First-principles data

ZrPbO2Se (P4/mmm, no. 123), at 10 GPa by DFT-PBE (remark: doubtful: the cell may not be fully relaxed) -> volume per atom 17.6 Å3/atom
MgNaAs (P4/nmm, no. 129), at 1 GPa by WC -> calculated E_gap 1.10 eV
Al6TaTi (C2/m, no. 12) by PET-OMat-S (machine-learned potential) -> B_0 118 GPa
NbTiO4 (Pmn21, no. 31), under biaxial strain of +1.2% in the (100) plane by DFT-PBEsol -> calculated E_gap 0.00 eV
ZnSnSSe (R3m, no. 160) by GLLB-SC -> harmonic average of the effective mass of holes over crystal directions 0.582 m₀
Pt3IrMo4 (Pmm2, no. 25), under biaxial strain of -2.25% in the (001) plane by DFT (LDA) -> distance from Mo to its farthest first-shell neighbor 2.828 Å, strain along the (001) plane normal 1.633 %
Al2Ti5C3 MAX phase, [1-100] axis strained by +2%, remaining dimensions unchanged by DFT-PBE -> DOS within ~0.2 eV of E_F 0.308 states/eV per atom
nickel dibromide (NiBr2) (P42/mnm, no. 136), in the CrBr2 lattice by vdW-DF-C09 (remark: without LO-TO splitting) -> highest-frequency Γ mode without LO–TO splitting 184 cm^-1
GaScYN3 (P3m1, no. 156) by PW91 (remark: doubtful: it includes the strain energy of another functional's geometry) -> E_form -1.42 eV atom⁻¹
NiRbTlF4 (I4mm, no. 107) by DFT-PBEsol -> volume per atom 16.2 Å3/atom
alpha-elemental bismuth by DFT (LDA) -> DOS within ~0.4 eV of E_F 0.208 states/eV per atom
WMoS4 (P-6m2, no. 187), under biaxial strain of +2% in the (0001) plane by GFN1-xTB (tight binding) (remark: doubtful: it relaxed to a cell whose proportions differ from the given one's by over 8%) -> minimum optical phonon frequency ω_min at the Γ point (imaginary modes negative) 21.86 cm^-1
SnHfO4 (P-4m2, no. 115) by MACE-MPA-0 (machine-learned potential) (remark: without LO-TO splitting) -> highest-frequency Γ mode without LO–TO splitting 669 cm^-1
Hf2ZrS6 (P-3m1), +1.5% uniaxial strain along [1-100], other dimensions held by r²SCAN+D3(BJ) -> minimum optical phonon frequency ω_min at the Γ point (imaginary modes negative) 19.37 cm^-1, mean high-frequency relative permittivity 7.553, directionally averaged long-wavelength refractive index 2.748
ZrPdSn (F-43m), -1.5% biaxial strain in the (111) plane by MACE-MPA-0 (machine-learned potential) -> minimum optical phonon frequency ω_min at the Γ point (imaginary modes negative) 170.5 cm^-1
zinc metasilicate (ZnSiO3) (C2/m, no. 12) by HSE06@PBE -> calculated E_gap 5.06 eV
SnGe2Si5 (P3m1) by PET-OMat-S (machine-learned potential) -> volume per atom 22.9 Å3/atom
AlGaInAs3 (P3m1, no. 156), under biaxial strain of -1.5% in the (0001) plane by DFT-PBE -> volume per atom 25.0 Å3/atom
T2-Al2MgC2 by GW (G₀W₀@PBE) -> calculated E_gap 2.34 eV
Ru4MoTaTi2 (P4/mmm, no. 123) by WC -> DOS within ~0.2 eV of E_F 1.128 states/eV per atom
WTaC2 (R-3m) by PET-OMat-S (machine-learned potential) -> volume per atom 10.8 Å3/atom
NbHfN2 (P4/mmm, no. 123), under uniaxial strain of -1% in the [100] direction by DFT-PBEsol (remark: doubtful) -> strain energy 0.842 meV atom⁻¹
BeO (F-43m) by Tersoff (force field) -> ΔE relative to the WZ phase 0.00 meV atom⁻¹
Hf2Zr3Ti3N8 (P2/m), -4.5% biaxial strain in the (001) plane by PW91 -> DOS within ~0.4 eV of E_F 0.319 states/eV per atom